At the r2SCAN meta-GGA level, ZnPt$_{9}$Fe$_{2}$ in #123 shows an elastic constant C$_{11}$ of 336 GPa, an elastic constant C$_{12}$ of 199 GPa, an elastic constant C$_{13}$ of 201 GPa, an elastic constant C$_{33}$ of 333 GPa, an elastic constant C$_{44}$ of 113 GPa and an elastic constant C$_{66}$ of 117 GPa.
According to r2SCAN+U, SrFeBP$_{2}$O$_{10}$H$_{2}$ in #15 has an elastic constant C$_{11}$ of 188 GPa, an elastic constant C$_{12}$ of 51.0 GPa, an elastic constant C$_{13}$ of 45.8 GPa, an elastic constant C$_{22}$ of 131 GPa, an elastic constant C$_{23}$ of 49.6 GPa and an elastic constant C$_{33}$ of 184 GPa.
At the r2SCAN+rVV10 level, C10H8Br2CdI2N2 in P21/c shows an elastic constant C$_{44}$ of 12.5 GPa, an elastic constant C$_{55}$ of 3.9 GPa, an elastic constant C$_{66}$ of 4.8 GPa, an elastic constant C$_{15}$ of 0.4 GPa, an elastic constant C$_{25}$ of 4.0 GPa and an elastic constant C$_{35}$ of 3.1 GPa.
According to r2SCAN meta-GGA, Pd$_{4}$Ni in #166 has an elastic constant C$_{11}$ of 293 GPa, an elastic constant C$_{12}$ of 142 GPa, an elastic constant C$_{13}$ of 116 GPa, an elastic constant C$_{33}$ of 314 GPa, an elastic constant C$_{44}$ of 58.7 GPa and an elastic constant C$_{14}$ of -23.8 GPa.